Na2As2SeS3 (P1), wavelength: 1550 by crystal optics for second-harmonic generation (r2SCAN's bands, shifted to HSE06's gap) => walk-off angle along the optimal phase-matching direction at 1550 nm 11.5 degrees, birefringence Δn at 1550 nm 0.547, short-wavelength phase-matching limit of the SHG output 651 nm
SrSn2Cl6 (P3), wavelength: 1550 by crystal optics for second-harmonic generation (r2SCAN+rVV10's bands, shifted to HSE06's gap) => walk-off angle along the optimal phase-matching direction at 1550 nm 2.5 degrees, birefringence Δn at 1550 nm 0.088, short-wavelength phase-matching limit of the SHG output 483 nm
BaS3 (P-421m), wavelength: 1550 by crystal optics for second-harmonic generation (r2SCAN's bands, shifted to HSE06's gap) => walk-off angle along the optimal phase-matching direction at 1550 nm 3.7 degrees, birefringence Δn at 1550 nm 0.140, short-wavelength phase-matching limit of the SHG output 523 nm
monoclinic Pb2Sr2BrCl7 (Pm, No. 6), wavelength: 1550 by crystal optics for second-harmonic generation (r2SCAN+rVV10's bands, shifted to HSE06's gap) => walk-off angle along the optimal phase-matching direction at 1550 nm 0.9 degrees, birefringence Δn at 1550 nm 0.051, short-wavelength phase-matching limit of the SHG output 524 nm
rhombohedral SrICl3 (R3m, No. 160), wavelength: 1550 by crystal optics for second-harmonic generation (r2SCAN+rVV10's bands, shifted to HSE06's gap) => walk-off angle along the optimal phase-matching direction at 1550 nm 3.7 degrees, birefringence Δn at 1550 nm 0.202, short-wavelength phase-matching limit of the SHG output 478 nm
orthorhombic PbIO3F (Pca2_1, No. 29), wavelength: 1550 by crystal optics for second-harmonic generation (r2SCAN+rVV10's bands, shifted to HSE06's gap) => walk-off angle along the optimal phase-matching direction at 1550 nm 5.4 degrees, birefringence Δn at 1550 nm 0.218, short-wavelength phase-matching limit of the SHG output 282 nm